Calculated properties

When Ba2CdAs2 in #72 is calculated with r²SCAN+rVV10, the D_calc is 5.52 g/cm3 and the cohesive energy is 3.51 eV atom⁻¹.
When TiO(C4O4) in #75 is calculated with r²SCAN+rVV10, the D_calc is 2.32 g/cm3, the energy relative to competing phases is 350 meV per atom and the cohesive energy is 6.29 eV atom⁻¹.